First-principles data

* monoclinic ZrO2 [P21/c], (001) surface, 5.2 Å film: SevenNet-l3i5 (machine-learned potential) surface energy 1.00 J/m2 [lab value: ZrO2 (monoclinic, P21/c): mean surface energy = 1.9 J/m² (surface enthalpy, derived from experimental data)]
* triclinic Pt5Se8Te2 [P-1], Sb replacing Se (Sb_Se) (site 1 of 4), substitution level 1/16: r²SCAN+D3(BJ) substitution energy E_sub -0.01 eV
* orthorhombic YLuS3 [Cmcm]: LDA average volume per atom 20.6 Å³ per atom
* monoclinic InAu5Sb2 [P21/m], Pb replacing In (Pb_In), substitution level 1/4: HSE06 substitution energy E_sub 0.13 eV
* cubic BaMoO3, Hf replacing Mo (Hf_Mo), substitution level 1/8: r2SCAN unit cell dimension a 4.056 angstrom, average distance from the dopant site to its 6 nearest neighbors 2.056 angstrom, change in cell volume per atom 1.352 %
* Co2Ni5Pd [Pm]: EAM (force field) compression modulus 173 GPa
* tetragonal HfZr3N4 [P4/mmm]: PBEsol elastic stiffness constant C33 596.9 GPa, elastic stiffness constant C44 127.0 GPa, νH 0.248, polycrystalline longitudinal elastic wave velocity vl 7.398 km/s, speed of sound (shear waves, polycrystal) 4.281 km/s, Debye temperature (elastic) 623.2 K
* tetragonal Cs2TlTiBr6 [I4/mmm], Se replacing Br (Se_Br), substitution level 1/18: PBE0 calculated energy separation between the highest filled and lowest empty states 3.087 eV, total spin magnetic moment of the cell 2 μB, maximum local spin moment 0.911 μB
* monoclinic Cu2WO5 [C2/m]: BLYP maximum local spin moment 0.013 μB
* Ir2Pt, (010)-oriented slab, thickness: approx. 12 Å: PBEsol unit cell dimension a 3.848 angstrom, unit cell dimension b 3.856 angstrom, mean distance to the closest neighbouring atom 2.663 angstrom, distance between the outermost atomic planes 9.591 angstrom
* LaCoPO, (100)-oriented slab, t ≈ 10 Å, outermost La atoms replaced with Lu: r2SCAN E_vac − EF 4.30 eV
* tetragonal Co7ReFe8 [I4/mmm], two dopants in close proximity: r2SCAN (remark: doubtful) pair binding energy (negative = bound) -0.333 eV
* tetragonal NiCu4Al5 (101) surface [P4/mmm], thickness t = 5.8 Å: PBEsol calculated electronic band gap 0.00 eV
* rhombohedral ZnMn2SnO6 [R3], neutral Mn-on-Sn antisite defect (Mn_Sn), calculated in a cell of 40 atoms: SCAN0 (remark: doubtful) calculated widest band gap in the vicinity of the Fermi level 2.316 eV
* rhombohedral CsRb3Au4 [R-3m]: AM05 (remark: doubtful: it includes the strain energy of another functional's geometry) ΔHf -0.09 eV/atom
* tetragonal Mg2Y [I41/amd], Lu replacing Y (Lu_Y), substitution level 1/8: vdW-DF2 (remark: doubtful: it includes the strain energy of another functional's geometry) substitution energy E_sub 0.13 eV